Calculated properties

- orthorhombic Ba₂GeS₄ (space group No. 40): DD-r²SCANH calculated lowest direct bandgap 4.642 eV
- trigonal AlGa₄InSb₆ (space group No. 156), uniaxially strained by -3% along [112̄0]: HSEsol calculated lowest direct bandgap 0.265 eV
- YClBr2 (space group C2/m), +1.5% biaxial strain in the (001) plane: DFT-LDA calculated lowest direct bandgap 3.713 eV
- cubic GaRhFeZr (space group No. 216): HSE06 hybrid DFT calculated lowest direct bandgap 0.865 eV, polycrystalline shear modulus in the Voigt-Reuss-Hill approximation 117.2 GPa, isotropic Young's modulus in the Voigt–Reuss–Hill (VRH) scheme 292.6 GPa, elastic stiffness c11 328.3 GPa, elastic stiffness c12 126.6 GPa, elastic stiffness c44 129.6 GPa
- tetragonal BeH₂ (space group No. 122), uniaxially strained by -3.6% along [100]: RS-DDH calculated lowest direct bandgap 8.129 eV
- rhombohedral Mg₂Be₂Se₃Te (space group No. 160), uniaxially strained by -1% along [11̄00]: mTASK calculated lowest direct bandgap 3.178 eV
- orthorhombic AlB₂As₃ (space group No. 44): OFR2 calculated lowest direct bandgap 1.012 eV
- rhombohedral Al₂B₃P₄Sb (space group No. 160): r²SCAN+SOC calculated lowest direct bandgap 1.112 eV
- Al4P3As (space group I-42m), +2.4% uniaxial strain along [001]: HSE06 hybrid DFT calculated lowest direct bandgap 2.298 eV
- monoclinic ZrBaAs₂O₈ (space group No. 12): GW (G0W0@HSE06) calculated lowest direct bandgap 7.236 eV
- tetragonal PtS (space group No. 84), under biaxial strain of -1.5% in the (001) plane: HISS+SOC calculated lowest direct bandgap 1.902 eV, strain energy 6.995 meV/atom, mean in-plane stress σ∥ (positive = tensile) -4.472 GPa; vs expt.: unstrained PtS (tetragonal, B17, P42/mmc): optical gap = 0.8 eV (polycrystal)
- Cs2Pt (space group Fm-3m): WC calculated lowest direct bandgap 1.565 eV